Calculated properties

Q: What does HSE06 (partly with r2SCAN force constants) + T-matrix and Boltzmann transport give for B on the Si site in β-Si3N4 (space group P63/m) (charge q = 0, spin moment 1 μB, n_def = 1×10²⁰ cm⁻³, orientationally averaged) (remark: the same calculation in r2SCAN missed its lab check; leaves out scattering by the defect's spin or reorientation; this method makes the pure crystal's conductivity far too high)?
A: The excess thermal resistivity at 300 K is 1.8 m K/kW.

Q: What does r2SCAN+rVV10 give for the band of the Si-O stretch of O bonded to Ga and Si (one mode per cell) at the reacting site after the step O-SiMe3* + GaMe3 → O-GaMe2* + SiMe4 (earlier: SiMe3(NMe2) binds at O-H and loses NMe2 as HNMe2) on α-cristobalite SiO2(101) surface with 4.9 single silanol groups per nm² (in-plane cell area of 1.6 nm²) (remark: not checked against measurements; the product may have lower forms)?
A: The out-of-plane IR intensity per cell is 190 km/mol.

Task: estimate the HISS result for Rh on the Ga site in zinc-blende GaP (N↑ − N↓ equivalent to 0 μB at q = +2 and 1 μB at q = +1) (remark: such values missed their lab check).
Answer: energy released on relaxing charge state +2 from the equilibrium geometry of charge state +1 to its own 0.21 eV, Huang-Rhys parameter for charge state +2, from the relaxed geometry of charge state +1 10, accepting-mode phonon energy ħΩ for charge state +2, along the +2/+1 configuration coordinate 18 meV, energy released on relaxing charge state +1 from the equilibrium geometry of charge state +2 to its own 0.23 eV, Huang-Rhys parameter for charge state +1, from the relaxed geometry of charge state +2 11 and accepting-mode phonon energy ħΩ for charge state +1, along the +2/+1 configuration coordinate 20 meV

Q: What does HSE06 on r2SCAN+rVV10 geometries give for Al/Si co-doped HfO2 (12.5/6.25 cat.%, antipolar o-phase, Pbca) with 3.12% of its O sites vacant for charge balance (zero external stress, random alloy modelled by one Hf26Al4Si2O62 SQS) (remark: not checked against measurements)?
A: The energy relative to the polar o-phase (Pca2_1) is -6.7 meV per formula unit.

Task: estimate the ωB97M-V/SMD//B3LYP-D4 result for scission of the Si-O bond of SiF-O by HF in aqueous solution, at a corner of the Si6O9 prism cluster (a model of SiO2), on the edge joining its two triangular faces, with H on all other corners (with 3 extra explicit water molecules and 1 M etchant, via an associative route) (remark: this method missed its lab check).
Answer: activation free energy at 25 °C (largest rise from the reactants or any earlier minimum) 50.1 kJ/mol, log10 of the pseudo-first-order Eyring rate constant per bond in s⁻¹ at 25 °C and 1 mol/L etchant 4.0 and log_10 of the per-bond second-order Eyring rate constant (M⁻¹ s⁻¹) at 25 °C in the dilute limit 4.0

Q: What does PBE0-D3(BJ) on r2SCAN+rVV10 geometries give for the reaction Si-O + CH3OH → Si-OCH3 + H-O of one molecule with one Si-O bond in organosilicate glass (SiCOH) with CH2 as a quarter of its bridges (modelled as Si32C16O48H32) (at one 1.64 Å bond picked for a low product, with the attacked Si bonded to 3 O and 1 C, and the leaving O to 2 Si at an angle of 135° to the bond) (remark: the same calculation in r2SCAN+rVV10 missed its lab check on reaction energies; the glass is a bond-switching model)?
A: The net reaction energy E_rxn (reference: molecule in vacuum and empty glass matrix, negative values favorable) is -0.20 eV.

Task: estimate the DFT-PBEsol result for H on an interstitial site at the 90° (edge) 1/2⟨110⟩ dislocation in Au (space group Fm-3m) (1/2⟨110⟩(111) slip system, dislocation line along ⟨112⟩, one defect every 10.0 Å along the dislocation).
Answer: H nearest-neighbour distance at the dislocation core 1.85 Å, Loewdin partial charge of the hydrogen atom at the dislocation core -0.21 e, distance of the lowest-energy site from the dislocation core centre 4.8 Å and excess Voronoi cell volume at its preferred segregation site in the solute-free core 2.4 %

Q: What does DFT-HSE06 give for V_O + 2 F near the a-ZrO2/a-Al2O3 interface (at a depth of 0.1 Å in amorphous Al2O3 from interface 1) (remark: one site in one model; its depth differs with its charge)?
A: The integrated spin density in charge state 0 is 0.00 Bohr magnetons.